Simulation summary

At the AM05 level, Ta2Sn [P63/mmc] shows a D(E) averaged from about 0.2 eV below to about 0.2 eV above EF of 0.825 states/eV per atom.
At the DFT (PBEsol) level, Ir₂PtNiSi₄ [Amm2, no. 38] (-3.6% biaxial strain in (010), no Poisson relaxation) shows a D(E) averaged from about 0.2 eV below to about 0.2 eV above EF of 0.302 states/eV per atom, an E_strain of 64.08 meV/atom and a mean biaxial stress (tension positive) of -23.61 GPa.
At the DFT (PBEsol) level, NiCuAl₂ [P2/m, no. 10] shows a D(E) averaged from about 0.2 eV below to about 0.2 eV above EF of 0.359 states/eV per atom and a mean magnitude of the group velocity on the Fermi surface of 6.752 10⁵ m/s.
At the DFT (PBEsol) level, ScAuZn [Cmcm, no. 63] (using the ScPdZn cell parameters) shows a D(E) averaged from about 0.2 eV below to about 0.2 eV above EF of 0.430 states/eV per atom.